Computed values

Q: What does r2SCAN+U+rVV10 give for Tl₂NiCoCl₆ [P2₁/m, monoclinic]?
A: The theoretical smallest direct gap is 2.54 eV.

Task: estimate the HSE06 result for FePS [P21/c].
Answer: theoretical smallest direct gap 2.29 eV

Task: estimate the r2SCAN result for LiTiOF₃ [Pna2₁, orthorhombic].
Answer: theoretical smallest direct gap 3.39 eV

Q: What does r2SCAN give for Y4CO2Se2 [R-3m]?
A: The theoretical smallest direct gap is 1.15 eV.